Relaxed structures from a DFT study of these cases:
- a C dangling bond (backed by three C, a C on a Si site of the top layer) with added NH2 near the interface of SiO2 on the polar faces of 4H-SiC (model 4)
- a C dangling bond (backed by three C, a C on a Si site of the top layer) near the interface of SiO2 on the polar faces of 4H-SiC (model 4)

They can include metastable forms and reference structures, such as a clean host or a free molecule. Learned potentials proposed many of the starting structures, and made any amorphous part.

A periodic cell (C92H9NO62Si118), relaxed in HSE06:
282
Lattice="11.0972 0 0 -0.4268 11.089 0 -0.2095 -0.4619 25.8273" pbc="T T T"
C 10.213 9.208 0.565
C 1.644 0.387 0.73
C 9.735 1.118 0.733
C 6.707 1.913 0.701
C 0.76 3.325 0.726
C 8.882 4.117 0.662
C 7.174 9.956 0.684
C 3.767 2.569 0.847
C 5.92 4.709 0.82
C 2.943 5.529 0.795
C -0.043 6.276 0.777
C 8.044 7.026 0.808
C 5.068 7.731 0.844
C 2.184 8.558 0.774
C 4.179 10.659 0.762
Si 6.315 0.145 1.269
Si 8.447 2.368 1.311
Si 1.68 6.786 1.322
Si 9.768 7.516 1.324
Si 0.803 9.739 1.325
Si 8.917 10.452 1.267
Si 3.347 0.835 1.393
Si 0.348 1.603 1.359
Si 2.477 3.812 1.371
Si 10.592 4.566 1.355
Si 7.624 5.299 1.39
Si 4.644 5.999 1.378
Si 6.769 8.235 1.397
Si 5.443 3.052 1.533
Si 3.839 8.965 1.534
C 6.35 0.124 3.204
C 0.362 1.594 3.245
C 8.469 2.345 3.221
C 10.601 4.554 3.247
C 1.662 6.787 3.232
C 9.764 7.52 3.229
C 0.793 9.72 3.226
C 8.91 10.456 3.19
C 3.353 0.841 3.279
C 2.489 3.808 3.267
C 7.623 5.289 3.276
C 4.655 6.012 3.276
C 6.775 8.253 3.278
C 5.476 3.055 3.364
C 3.808 8.981 3.364
Si 9.748 1.099 3.847
Si 1.64 0.357 3.874
Si 6.779 1.828 3.893
Si 3.757 2.569 3.92
Si 0.781 3.32 3.877
Si 8.903 4.057 3.882
Si 5.924 4.793 3.921
Si 2.931 5.538 3.873
Si -0.054 6.287 3.855
Si 8.061 7.02 3.881
Si 5.085 7.737 3.924
Si 2.074 8.494 3.893
Si 10.182 9.235 3.857
Si 7.202 9.982 3.855
Si 4.229 10.722 3.903
C 9.749 1.099 5.745
C -0.06 6.279 5.746
C 10.18 9.239 5.747
C 1.643 0.361 5.76
C 6.779 1.832 5.779
C 3.773 2.573 5.79
C 0.784 3.316 5.759
C 8.904 4.051 5.767
C 5.925 4.795 5.792
C 2.928 5.538 5.757
C 8.054 7.016 5.767
C 5.073 7.749 5.793
C 2.069 8.498 5.771
C 7.199 9.981 5.752
C 4.222 10.72 5.782
Si 8.054 0.605 6.407
Si 5.069 1.347 6.417
Si 2.063 2.09 6.397
Si 10.18 2.819 6.4
Si 7.204 3.558 6.413
Si 4.208 4.303 6.394
Si 1.218 5.043 6.378
Si 9.332 5.779 6.388
Si 6.347 6.519 6.412
Si 3.356 7.261 6.395
Si 0.36 8.005 6.388
Si 8.474 8.746 6.386
Si 5.499 9.483 6.409
Si 2.506 10.225 6.394
Si 10.604 10.963 6.384
C -0.064 -0.119 8.275
C 8.05 0.606 8.302
C 5.07 1.343 8.307
C 2.068 2.1 8.28
C 10.181 2.817 8.302
C 7.205 3.559 8.307
C 4.213 4.298 8.27
C 1.219 5.041 8.261
C 9.326 5.777 8.277
C 6.334 6.519 8.292
C 3.354 7.259 8.28
C 0.359 8.006 8.278
C 8.469 8.746 8.278
C 5.496 9.484 8.306
C 2.507 10.226 8.283
Si 1.65 0.377 8.888
Si 9.749 1.092 8.938
Si 6.776 1.837 8.941
Si 3.782 2.579 8.895
Si 0.79 3.331 8.916
Si 8.914 4.056 8.932
Si 5.913 4.789 8.907
Si 2.93 5.522 8.88
Si -0.061 6.267 8.882
Si 8.039 7.013 8.888
Si 5.057 7.758 8.917
Si 2.077 8.496 8.889
Si 10.175 9.249 8.891
Si 7.203 9.977 8.937
Si 4.211 10.707 8.937
C 2.933 5.506 10.745
C 1.655 0.39 10.755
C 9.741 1.088 10.842
C 6.775 1.84 10.836
C 3.786 2.573 10.763
C 0.789 3.338 10.812
C 8.918 4.061 10.835
C 5.907 4.783 10.787
C -0.056 6.265 10.752
C 8.031 7.012 10.755
C 5.052 7.761 10.807
C 2.075 8.491 10.763
C 10.178 9.255 10.767
C 7.202 9.98 10.839
C 4.208 10.7 10.841
Si 1.662 6.744 11.344
Si 9.757 7.51 11.316
Si 0.804 9.753 11.348
Si 3.36 0.875 11.421
Si 0.36 1.604 11.403
Si 5.466 3.057 11.432
Si 2.521 3.781 11.422
Si 7.609 5.286 11.406
Si 4.62 6.024 11.386
Si 6.77 8.252 11.425
Si 6.344 0.119 11.485
Si 8.478 2.343 11.487
Si 10.623 4.581 11.49
Si 3.753 8.97 11.473
Si 8.907 10.442 11.514
C 9.75 7.508 13.13
C 1.698 6.689 13.184
C 0.845 9.803 13.188
C 3.399 1.023 13.328
C 0.341 1.61 13.259
C 5.314 3.01 13.337
C 2.639 3.652 13.329
C 7.57 5.275 13.288
C 4.598 6.028 13.254
C 6.776 8.245 13.315
C 6.34 0.122 13.39
C 8.458 2.357 13.405
C 3.728 8.966 13.432
C 10.651 4.609 13.488
C 8.915 10.407 13.533
Si 1.659 0.423 13.848
C 3.815 2.532 13.811
Si 8.1 7.016 13.807
Si 5.817 4.779 13.869
Si 2.932 5.453 13.866
Si 0.002 6.479 13.917
Si 5.082 7.708 13.913
Si 1.9 8.422 13.907
Si 10.349 9.101 13.923
Si 9.768 1.103 13.984
Si 6.723 1.863 14.021
Si 0.855 3.282 13.952
Si 8.867 4.113 14.01
Si 4.179 10.741 13.972
Si 7.13 9.937 14.065
C 0.382 8.012 15.128
N 3.961 2.401 15.226
O 8.44 6.985 15.417
O 1.485 0.462 15.5
O 5.654 4.906 15.503
O 2.816 5.448 15.501
O 5.364 7.505 15.528
O 10.029 1.187 15.618
O 6.979 1.942 15.643
O 0.839 3.016 15.598
O 8.621 4.364 15.633
O 4.211 10.542 15.601
H 3.136 2.062 15.693
H 4.295 3.24 15.673
O 6.76 9.867 15.695
Si 0.429 1.532 16.158
H 0.389 8.072 16.209
Si 8.464 5.756 16.474
Si 5.612 6.215 16.486
Si 5.427 10.187 16.607
Si 2.904 5.506 17.109
Si 6.724 1.842 17.23
O 7.046 6.029 17.27
O 9.784 5.76 17.394
O 6.162 0.376 17.533
O 1.45 6.097 17.533
O 4.311 6.275 17.456
O 5.597 2.924 17.624
O 0.543 1.45 17.743
O 4.888 9.18 17.782
O 3.227 4.116 17.881
O 8.015 1.944 18.221
Si -0.021 6.22 18.228
O -0.338 7.776 18.563
Si 4.493 3.455 18.667
O 10.505 10.389 19.142
Si 0.237 0.882 19.219
Si 4.579 9.623 19.322
O 3.926 -0.27 19.465
O 3.775 2.281 19.46
O 0.048 5.257 19.547
Si -0.018 8.958 19.617
O 5.372 4.345 19.714
O 10.115 1.776 19.813
Si 8.493 1.948 19.781
O 1.581 9.009 19.768
O 5.947 10.025 20.025
O 1.595 0.965 20.097
Si 3.212 0.981 20.183
O 2.252 6.473 20.239
O 4.026 8.371 20.199
O 7.903 3.364 20.357
Si 2.528 8.025 20.63
O 7.968 0.756 20.761
Si 1.079 5.467 20.757
Si 6.442 3.893 20.859
O 8.235 9.264 20.949
O 10.563 8.496 21.08
Si 7.059 10.344 21.107
O 1.792 4.164 21.406
O 5.807 2.606 21.594
O 8.584 6.751 21.748
O 3.646 1.106 21.75
Si 9.151 8.264 21.807
O 6.569 5.135 21.88
O 0.385 6.19 22.027
O 2.143 8.209 22.208
Si 4.572 2.18 22.518
O 6.544 10.063 22.621
Si 7.498 6.104 22.764
O 3.784 3.53 22.936
Si 2.431 4.372 22.899
Si 1.379 7.025 23.026
O 2.592 5.949 23.305
O 6.637 7.373 23.387
O 9.196 8.575 23.409
Si 6.243 8.937 23.751
O 5.197 1.569 23.89
O 8.237 5.174 23.909
O 4.638 9.024 23.976
O 0.987 1.424 24.133
O 7.651 2.552 24.072
O 10.118 3.253 24.113
O 1.475 3.91 24.088
O -0.015 10.059 24.095
O 2.97 -0.351 24.167
O 0.331 7.469 24.177
Si 10.377 8.68 24.525
Si 8.651 3.731 24.598
Si 1.474 0.001 24.703
Si 0.47 2.841 24.707
Si 6.266 2.283 24.877
Si 3.464 9.619 24.901
O 7.032 9.446 25.072
O 5.742 3.837 25.247
O 2.45 8.329 25.232
H 9.534 0.669 25.462
H 2.766 5.075 25.532
H -0.254 5.802 25.511
H 7.795 6.559 25.546
H 3.626 2.117 25.582
H 4.797 7.279 25.58

A periodic cell (C92H9NO62Si118, charge +2), relaxed in HSE06:
282
Lattice="11.0972 0 0 -0.4268 11.089 0 -0.2095 -0.4619 25.8273" pbc="T T T"
C 10.207 9.215 0.566
C 1.636 0.396 0.73
C 9.729 1.127 0.733
C 6.703 1.922 0.703
C 0.753 3.333 0.727
C 8.877 4.126 0.661
C 7.167 9.965 0.679
C 3.761 2.577 0.848
C 5.914 4.717 0.818
C 2.937 5.538 0.796
C -0.05 6.285 0.779
C 8.038 7.034 0.807
C 5.061 7.74 0.843
C 2.177 8.568 0.775
C 4.172 10.669 0.762
Si 6.309 0.154 1.262
Si 8.443 2.377 1.306
Si 1.673 6.796 1.317
Si 9.762 7.524 1.32
Si 0.796 9.749 1.32
Si 8.911 10.46 1.258
Si 3.34 0.844 1.388
Si 0.342 1.611 1.354
Si 2.47 3.821 1.366
Si 10.586 4.574 1.35
Si 7.618 5.308 1.385
Si 4.638 6.008 1.371
Si 6.763 8.243 1.39
Si 5.437 3.06 1.529
Si 3.834 8.976 1.529
C 6.344 0.132 3.205
C 0.356 1.602 3.246
C 8.463 2.353 3.223
C 10.595 4.562 3.247
C 1.656 6.796 3.233
C 9.757 7.529 3.23
C 0.787 9.73 3.226
C 8.904 10.464 3.188
C 3.347 0.85 3.28
C 2.482 3.817 3.268
C 7.616 5.298 3.276
C 4.649 6.021 3.276
C 6.769 8.262 3.276
C 5.47 3.064 3.365
C 3.803 8.991 3.365
Si 9.742 1.106 3.837
Si -0.061 6.297 3.845
Si 10.176 9.244 3.848
Si 7.196 9.99 3.846
Si 1.634 0.366 3.866
Si 6.773 1.836 3.886
Si 3.751 2.577 3.911
Si 0.774 3.328 3.867
Si 8.896 4.066 3.872
Si 5.918 4.802 3.912
Si 2.925 5.547 3.863
Si 8.054 7.029 3.872
Si 5.08 7.746 3.914
Si 2.068 8.505 3.884
Si 4.224 10.733 3.896
C 9.743 1.105 5.745
C -0.067 6.29 5.745
C 10.175 9.249 5.749
C 1.638 0.371 5.763
C 6.771 1.84 5.785
C 3.766 2.582 5.793
C 0.776 3.325 5.76
C 8.895 4.06 5.766
C 5.917 4.803 5.793
C 2.923 5.549 5.758
C 8.047 7.024 5.768
C 5.069 7.758 5.793
C 2.063 8.51 5.771
C 7.194 9.988 5.754
C 4.217 10.731 5.788
Si 8.048 0.612 6.397
Si 5.06 1.359 6.412
Si 2.057 2.099 6.386
Si 10.169 2.826 6.381
Si 7.196 3.566 6.402
Si 4.202 4.312 6.382
Si 1.21 5.054 6.36
Si 9.325 5.787 6.374
Si 6.341 6.526 6.404
Si 3.351 7.275 6.378
Si 0.355 8.014 6.375
Si 8.47 8.753 6.377
Si 5.495 9.491 6.398
Si 2.501 10.236 6.385
Si 10.6 10.972 6.376
C -0.063 -0.11 8.283
C 8.046 0.611 8.305
C 5.058 1.357 8.328
C 2.06 2.111 8.285
C 10.164 2.823 8.292
C 7.194 3.564 8.309
C 4.204 4.309 8.274
C 1.21 5.053 8.252
C 9.318 5.782 8.274
C 6.327 6.522 8.299
C 3.351 7.28 8.271
C 0.356 8.015 8.278
C 8.469 8.749 8.281
C 5.494 9.491 8.308
C 2.504 10.239 8.287
Si 2.923 5.547 8.84
Si 1.651 0.388 8.884
Si 9.746 1.098 8.923
Si 6.773 1.843 8.929
Si 3.765 2.599 8.89
Si 0.767 3.341 8.876
Si 8.901 4.063 8.913
Si 5.905 4.79 8.9
Si -0.07 6.278 8.86
Si 8.035 7.016 8.878
Si 5.054 7.765 8.903
Si 2.071 8.511 8.874
Si 10.175 9.257 8.881
Si 7.204 9.979 8.922
Si 4.21 10.711 8.925
C 2.925 5.552 10.713
C -0.068 6.278 10.744
C 1.668 0.407 10.778
C 9.745 1.092 10.844
C 6.774 1.835 10.841
C 3.76 2.603 10.814
C 0.744 3.351 10.78
C 8.897 4.065 10.831
C 5.892 4.774 10.808
C 8.028 7.009 10.757
C 5.052 7.761 10.812
C 2.073 8.512 10.767
C 10.186 9.264 10.772
C 7.211 9.974 10.835
C 4.217 10.704 10.847
Si 2.447 3.86 11.332
Si 1.641 6.773 11.313
Si 9.749 7.521 11.309
Si 3.382 0.878 11.419
Si 0.362 1.617 11.391
Si 5.469 3.043 11.433
Si 7.595 5.287 11.403
Si 4.612 6.025 11.375
Si 6.774 8.247 11.416
Si 0.807 9.77 11.352
Si 6.363 0.105 11.468
Si 8.485 2.343 11.472
Si 10.588 4.6 11.457
Si 3.758 8.967 11.46
Si 8.913 10.444 11.5
C 9.742 7.524 13.129
C 2.224 4.066 13.2
C 1.656 6.712 13.167
C 0.864 9.836 13.209
C 0.379 1.63 13.262
C 7.542 5.261 13.296
C 4.598 5.998 13.258
C 6.788 8.226 13.313
C 6.384 0.084 13.381
C 3.497 0.968 13.356
C 8.509 2.342 13.405
C 5.379 2.928 13.372
C 3.742 8.918 13.445
C 10.577 4.653 13.474
C 8.936 10.402 13.536
Si 8.103 7.002 13.816
Si 1.698 0.447 13.878
C 4.195 2.179 13.95
Si 5.814 4.752 13.909
Si 2.929 5.599 13.93
Si -0.028 6.5 13.929
Si 5.115 7.675 13.922
Si 1.902 8.456 13.928
Si 10.355 9.11 13.925
Si 9.809 1.08 13.99
Si 6.842 1.788 14.024
Si 0.706 3.323 13.991
Si 8.826 4.106 14.02
Si 4.259 10.638 13.974
Si 7.166 9.901 14.07
C 0.382 8.013 15.132
N 3.905 2.44 15.197
O 8.462 6.952 15.417
O 1.578 0.562 15.526
O 5.608 4.858 15.534
O 2.828 5.487 15.534
O 5.384 7.457 15.529
O 10.079 1.158 15.62
O 6.96 1.91 15.643
O 0.801 3.062 15.615
O 8.598 4.333 15.639
O 4.265 10.596 15.607
H 3.242 1.858 15.696
H 4.435 3.12 15.734
O 6.774 9.824 15.688
Si 0.449 1.56 16.201
H 0.391 8.068 16.214
Si 8.474 5.73 16.491
Si 5.608 6.185 16.52
Si 5.467 10.165 16.634
Si 2.904 5.515 17.16
Si 6.754 1.822 17.256
O 7.05 5.994 17.269
O 9.802 5.725 17.385
O 1.443 6.081 17.549
O 4.315 6.28 17.489
O 6.258 0.336 17.552
O 5.536 2.838 17.566
O 0.563 1.47 17.772
O 3.25 4.09 17.841
O 4.875 9.168 17.772
O 8.031 2.005 18.225
Si -0.029 6.206 18.258
O -0.353 7.766 18.548
Si 4.494 3.416 18.668
O 10.509 10.379 19.117
Si 0.243 0.865 19.247
Si 4.577 9.595 19.335
O 3.942 -0.278 19.46
O 3.746 2.265 19.454
O 0.029 5.24 19.564
Si -0.023 8.946 19.612
O 5.418 4.303 19.661
O 1.577 8.991 19.748
O 10.12 1.762 19.825
Si 8.502 1.957 19.804
O 5.96 9.974 20.01
O 1.6 0.931 20.116
Si 3.217 0.957 20.201
O 2.227 6.456 20.231
O 4.012 8.341 20.188
O 7.927 3.373 20.381
Si 2.511 8.006 20.63
O 7.935 0.753 20.73
Si 1.062 5.452 20.78
Si 6.454 3.89 20.864
O 8.259 9.289 20.951
O 10.562 8.477 21.068
Si 7.056 10.335 21.102
O 1.782 4.15 21.415
O 5.807 2.599 21.575
O 8.56 6.759 21.732
O 3.663 1.092 21.755
Si 9.149 8.262 21.807
O 6.549 5.144 21.864
O 0.372 6.182 22.042
O 2.128 8.201 22.202
Si 4.582 2.177 22.519
O 6.532 10.064 22.61
Si 7.479 6.114 22.757
O 3.797 3.533 22.916
Si 2.439 4.365 22.904
Si 1.374 7.019 23.036
O 2.59 5.945 23.301
O 6.62 7.38 23.38
O 9.197 8.564 23.408
Si 6.23 8.943 23.747
O 5.207 1.572 23.889
O 8.217 5.183 23.9
O 4.626 9.037 23.973
O 0.95 1.421 24.131
O 7.655 2.559 24.071
O 10.123 3.293 24.111
O 1.503 3.892 24.102
O -0.014 10.052 24.091
O 2.962 -0.333 24.169
O 0.33 7.464 24.188
Si 10.375 8.678 24.525
Si 8.647 3.747 24.592
Si 1.461 0.007 24.699
Si 0.464 2.848 24.706
Si 6.27 2.291 24.878
Si 3.454 9.632 24.898
O 7.023 9.453 25.067
O 5.739 3.843 25.247
O 2.443 8.34 25.234
H 9.529 0.679 25.461
H 2.758 5.084 25.533
H -0.261 5.811 25.512
H 7.791 6.565 25.544
H 3.622 2.125 25.583
H 4.789 7.29 25.579
